DFT results

amorphous SiO2 on amorphous InGaZnO4, O vacancy with added 2 H (charge +4; 0.8 Å into the amorphous SiO2 from the interface; nearest its centre are H at 1.4 Å, H at 1.6 Å and O at 1.8 Å) in a stack | PBEsol on HSE06 geometries (remark: atoms' shifts narrowly missed their lab check; one small model of the interface; includes a wider rearrangement of the stack; the passivant doesn't stay bonded at the defect) | initial-state O 1s BE shift due to the defect for the atom with the lower of 2 distinct values 1.8 Å from its center 2.10 eV | defect-induced O 1s core-level binding energy shift (initial-state approximation, single atom at 1.8 Å from the defect centre, higher-valued of 2 groups there) 3.76 eV | initial-state contribution to the defect-induced O 1s binding-energy shift of an atom 1.9 Å from the defect's center 1.26 eV | initial-state contribution to the defect-induced Si 2p binding-energy shift of an atom 2.1 Å from the defect's center 1.50 eV | initial-state contribution to the defect-induced O 1s binding-energy shift of an atom 2.2 Å from the defect's center 1.78 eV | initial-state contribution to the defect-induced Si 2p binding-energy shift of an atom 2.5 Å from the defect's center 2.18 eV
a-Al2O3/a-SiO2 stack, interstitial H (charge +1; 1.9 Å into the amorphous SiO2 from the interface; nearest its centre are H at 0.0 Å, O at 1.0 Å and O at 2.2 Å) in a stack | PBEsol on HSE06 geometries (remark: atoms' shifts narrowly missed their lab check; one small model of the interface) | initial-state contribution to the defect-induced O 1s binding-energy shift of an atom 1.0 Å from the defect's center 3.50 eV | initial-state contribution to the defect-induced O 1s binding-energy shift of an atom 2.2 Å from the defect's center 1.05 eV | initial-state contribution to the defect-induced Si 2p binding-energy shift of an atom 2.4 Å from the defect's center 1.26 eV | initial-state contribution to the defect-induced Al 2p binding-energy shift of an atom 2.5 Å from the defect's center 1.45 eV | initial-state contribution to the defect-induced O 1s binding-energy shift of an atom 2.8 Å from the defect's center 0.98 eV | initial-state O 1s BE shift due to the defect for the atom with the lower of 2 distinct values 3.0 Å from its center 0.68 eV
amorphous HfO2 between TiN(001) electrodes, O vacancy (4.3 Å into the amorphous HfO2 from the electrode's outer plane; nearest its centre are Hf at 2.0 Å, Hf at 2.1 Å and Hf at 2.2 Å) in a stack | PBEsol on r2SCAN geometries (remark: atoms' shifts narrowly missed their lab check; one small model of the interface; the stack has a lower, rebuilt form) | defect-induced ΔE_B(O 1s) (initial state, one atom 2.6 Å from the defect center, highest of 3 distinct values there) 0.22 eV | initial-state contribution to the defect-induced O 1s binding-energy shift of an atom 2.7 Å from the defect's center 0.01 eV | average initial-state O 1s BE shift due to the defect for 2 atoms 2.8 Å from its center 0.10 eV | initial-state contribution to the defect-induced Hf 4f binding-energy shift of an atom 2.9 Å from the defect's center -0.10 eV | average initial-state O 1s BE shift due to the defect for 2 atoms 3.2 Å from its center 0.01 eV | initial-state contribution to the defect-induced O 1s binding-energy shift of an atom 3.3 Å from the defect's center 0.00 eV
SiO2 on the polar faces of 4H-SiC, interstitial C (charge -1; spin moment 1 μB; 1.8 Å into the amorphous SiO2 from the interface at the C face (000-1) of 4H-SiC; nearest its centre are C at 0.0 Å, O at 1.4 Å and Si at 1.8 Å) in a stack | PBEsol on HSE06 geometries (remark: atoms' shifts narrowly missed their lab check; one small model of the interface) | initial-state O 1s BE shift due to the defect for the atom with the lower of 2 distinct values 2.9 Å from its center -0.62 eV | defect-induced O 1s core-level binding energy shift (initial-state approximation, single atom at 2.9 Å from the defect centre, higher-valued of 2 groups there) -0.46 eV | initial-state contribution to the defect-induced C 1s binding-energy shift of an atom 2.9 Å from the defect's center -0.58 eV | initial-state contribution to the defect-induced C 1s binding-energy shift of an atom 3.1 Å from the defect's center -0.96 eV | initial-state contribution to the defect-induced C 1s binding-energy shift of an atom 3.2 Å from the defect's center -0.41 eV | initial-state contribution to the defect-induced O 1s binding-energy shift of an atom 3.3 Å from the defect's center -0.52 eV
SiO2 on Si(001) under 1.5% biaxial tension, Si dangling bond (backed by two Si and one O) (charge +1; 1.0 Å into the Si from the interface; nearest its centre are Si at 0.0 Å, O at 1.6 Å and Si at 2.3 Å) in a stack | PBEsol on HSE06 geometries (remark: atoms' shifts narrowly missed their lab check; one small model of the interface) | defect-induced O 1s core-level binding energy shift (initial-state approximation, single atom at 3.9 Å from the defect centre, higher-valued of 2 groups there) 0.51 eV | initial-state contribution to the defect-induced O 1s binding-energy shift of an atom 4.0 Å from the defect's center 0.31 eV | initial-state contribution to the defect-induced Si 2p binding-energy shift of an atom 4.1 Å from the defect's center 0.34 eV
amorphous HfO2 on amorphous SiO2, Ti on Hf's site (charge -3; spin moment 1 μB; at the interface; nearest its centre are Ti at 0.0 Å, O at 2.0 Å and O at 2.0 Å) in a stack | PBEsol on HSE06 geometries (remark: atoms' shifts narrowly missed their lab check; one small model of the interface; includes a wider rearrangement of the stack; atoms move off their sites) | initial-state O 1s BE shift due to the defect for the atom with the lower of 2 distinct values 2.0 Å from its center -0.50 eV | defect-induced O 1s core-level binding energy shift (initial-state approximation, single atom at 2.0 Å from the defect centre, higher-valued of 2 groups there) -0.22 eV | initial-state contribution to the defect-induced O 1s binding-energy shift of an atom 2.1 Å from the defect's center -0.21 eV | initial-state contribution to the defect-induced O 1s binding-energy shift of an atom 2.2 Å from the defect's center -0.51 eV | initial-state contribution to the defect-induced O 1s binding-energy shift of an atom 2.3 Å from the defect's center -0.81 eV | initial-state contribution to the defect-induced Si 2p binding-energy shift of an atom 2.7 Å from the defect's center -1.20 eV
a-Al2O3/a-InGa3Zn2O8 stack, Ga vacancy with added 2 H (charge -1; 2.4 Å into the amorphous InGa3Zn2O8 from the interface; nearest its centre are H at 1.2 Å, H at 1.3 Å and O at 1.6 Å) in a stack | PBEsol on HSE06 geometries (remark: atoms' shifts narrowly missed their lab check; one small model of the interface; includes a wider rearrangement of the stack) | initial-state contribution to the defect-induced O 1s binding-energy shift of an atom 4.3 Å from the defect's center 0.00 eV
a-ZrO2/a-Al2O3 stack, interstitial H (charge +1; at the interface; nearest its centre are H at 0.0 Å, O at 1.0 Å and O at 2.2 Å) in a stack | PBEsol on HSE06 geometries (remark: atoms' shifts narrowly missed their lab check; one small model of the interface) | initial-state contribution to the defect-induced O 1s binding-energy shift of an atom 3.1 Å from the defect's center 0.17 eV | initial-state contribution to the defect-induced Zr 3d binding-energy shift of an atom 3.2 Å from the defect's center 0.19 eV | initial-state contribution to the defect-induced O 1s binding-energy shift of an atom 3.4 Å from the defect's center 0.20 eV
Si4O5N2/Si(001), N vacancy (charge +1; 3.7 Å into the amorphous Si4O5N2 from the interface; nearest its centre are O at 0.2 Å, Si at 1.7 Å and Si at 1.7 Å) in a stack | PBEsol on HSE06 geometries (remark: atoms' shifts narrowly missed their lab check; one small model of the interface; atoms move off their sites) | defect-induced initial-state O 1s binding-energy shift for one atom 2.7 Å from the defect center (3rd highest value among 3 site types at that distance) 0.93 eV | defect-induced chemical shift of the oxygen 1s binding energy (initial state, one atom, 2nd highest value among 3 environments at 2.7 Å from the defect centre) 1.02 eV | defect-induced ΔE_B(O 1s) (initial state, one atom 2.7 Å from the defect center, highest of 3 distinct values there) 1.08 eV | average initial-state O 1s BE shift due to the defect for 2 atoms 2.8 Å from its center 0.90 eV | initial-state contribution to the defect-induced Si 2p binding-energy shift of an atom 3.8 Å from the defect's center 0.62 eV | initial-state contribution to the defect-induced Si 2p binding-energy shift of an atom 3.9 Å from the defect's center 0.62 eV
a-Al2O3/a-InGaZn4O7 stack, interstitial H (charge +1; 1.1 Å into the amorphous Al2O3 from the interface; nearest its centre are H at 0.0 Å, O at 1.0 Å and O at 1.9 Å) in a stack | PBEsol on HSE06 geometries (remark: atoms' shifts narrowly missed their lab check; one small model of the interface) | initial-state contribution to the defect-induced O 1s binding-energy shift of an atom 3.1 Å from the defect's center 0.26 eV | initial-state O 1s BE shift due to the defect for the atom with the lower of 2 distinct values 3.2 Å from its center 0.32 eV | defect-induced O 1s core-level binding energy shift (initial-state approximation, single atom at 3.2 Å from the defect centre, higher-valued of 2 groups there) 0.47 eV | initial-state contribution to the defect-induced O 1s binding-energy shift of an atom 3.3 Å from the defect's center 0.39 eV
HfO2/SiO2 bilayer on (001) silicon, Si dangling bond (backed by two Si and one O) (charge -1; 0.1 Å into the Si from the Si/SiO2 interface at the channel's lower face; nearest its centre are Si at 0.0 Å, O at 1.7 Å and Si at 2.4 Å) in a stack | PBEsol on HSE06 geometries (remark: atoms' shifts narrowly missed their lab check; one small model of the interface) | initial-state contribution to the defect-induced O 1s binding-energy shift of an atom 4.4 Å from the defect's center -0.25 eV
a-HfO2 on monolayer MoS2, interstitial H (charge +1; 0.2 Å into the amorphous HfO2 from the interface; nearest its centre are H at 0.0 Å, O at 1.0 Å and S at 2.0 Å) in a stack | PBEsol on HSE06+D3(BJ) geometries (remark: atoms' shifts narrowly missed their lab check; one small model of the interface) | initial-state contribution to the defect-induced O 1s binding-energy shift of an atom 1.0 Å from the defect's center 1.68 eV | initial-state contribution to the defect-induced S 2p binding-energy shift of an atom 2.0 Å from the defect's center 0.31 eV | initial-state Hf 4f BE shift due to the defect for the atom with the lower of 2 distinct values 2.7 Å from its center 0.44 eV | defect-induced Hf 4f core-level binding energy shift (initial-state approximation, single atom at 2.7 Å from the defect centre, higher-valued of 2 groups there) 0.53 eV | initial-state contribution to the defect-induced S 2p binding-energy shift of an atom 2.9 Å from the defect's center 0.15 eV | initial-state contribution to the defect-induced S 2p binding-energy shift of an atom 3.0 Å from the defect's center 0.15 eV
a-Al2O3/a-InGaZnO4 stack, O vacancy with added N (charge +2; spin moment 1 μB; 2.6 Å into the amorphous InGaZnO4 from the interface; nearest its centre are N at 0.0 Å, O at 1.3 Å and Ga at 1.9 Å) in a stack | PBEsol on HSE06 geometries (remark: atoms' shifts narrowly missed their lab check; one small model of the interface; includes a wider rearrangement of the stack; atoms move off their sites) | defect-induced O 1s core-level binding energy shift (initial-state approximation, single atom at 3.5 Å from the defect centre, higher-valued of 2 groups there) 0.42 eV | initial-state contribution to the defect-induced Zn 2p binding-energy shift of an atom 3.6 Å from the defect's center 0.22 eV | initial-state contribution to the defect-induced Ga 2p binding-energy shift of an atom 3.7 Å from the defect's center 0.03 eV | initial-state contribution to the defect-induced O 1s binding-energy shift of an atom 3.7 Å from the defect's center 0.23 eV
Mo(110)/a-Al2O3/Mo(110) (+6.2 O/nm²), interstitial N (1.3 Å outside the electrode's outer plane; nearest its centre are N at 0.0 Å, Al at 1.9 Å and Mo at 2.0 Å) in a stack | PBEsol on r2SCAN geometries (remark: atoms' shifts narrowly missed their lab check; one small model of the interface; the stack has a lower, rebuilt form; includes a wider rearrangement of the stack) | initial-state contribution to the defect-induced O 1s binding-energy shift of an atom 3.5 Å from the defect's center 0.04 eV | initial-state contribution to the defect-induced Mo 3d binding-energy shift of an atom 3.5 Å from the defect's center 0.05 eV | initial-state contribution to the defect-induced Al 2p binding-energy shift of an atom 3.6 Å from the defect's center -0.44 eV
amorphous HfO2 on amorphous InGaZn4O7, O vacancy with added 2 H (charge +2; 0.1 Å into the amorphous InGaZn4O7 from the interface; nearest its centre are H at 0.8 Å, H at 1.4 Å and O at 2.0 Å) in a stack | PBEsol on HSE06 geometries (remark: atoms' shifts narrowly missed their lab check; one small model of the interface; includes a wider rearrangement of the stack) | initial-state contribution to the defect-induced O 1s binding-energy shift of an atom 3.5 Å from the defect's center 0.19 eV | initial-state contribution to the defect-induced O 1s binding-energy shift of an atom 3.6 Å from the defect's center 0.14 eV | initial-state contribution to the defect-induced Hf 4f binding-energy shift of an atom 3.6 Å from the defect's center 0.35 eV | initial-state contribution to the defect-induced Zn 2p binding-energy shift of an atom 3.6 Å from the defect's center -0.09 eV | initial-state contribution to the defect-induced O 1s binding-energy shift of an atom 4.1 Å from the defect's center 0.22 eV | initial-state contribution to the defect-induced Hf 4f binding-energy shift of an atom 4.5 Å from the defect's center 0.09 eV
SiO2 on the (001) surface of Si0.5Ge0.5 constrained in plane to the silicon lattice, Si dangling bond (backed by two Si and one Ge) (charge -1; 0.5 Å into the Si0.5Ge0.5 from the interface; nearest its centre are Si at 0.0 Å, Si at 2.4 Å and Si at 2.4 Å) in a stack | PBEsol on HSE06 geometries (remark: atoms' shifts narrowly missed their lab check; one small model of the interface; the alloy is an ordered stand-in) | initial-state contribution to the defect-induced O 1s binding-energy shift of an atom 3.4 Å from the defect's center -0.30 eV | initial-state contribution to the defect-induced Si 2p binding-energy shift of an atom 3.6 Å from the defect's center -0.25 eV | initial-state contribution to the defect-induced Ge 2p binding-energy shift of an atom 3.7 Å from the defect's center -0.37 eV | initial-state contribution to the defect-induced Si 2p binding-energy shift of an atom 3.8 Å from the defect's center -0.36 eV | initial-state contribution to the defect-induced O 1s binding-energy shift of an atom 3.8 Å from the defect's center -0.29 eV | initial-state contribution to the defect-induced O 1s binding-energy shift of an atom 4.0 Å from the defect's center -0.26 eV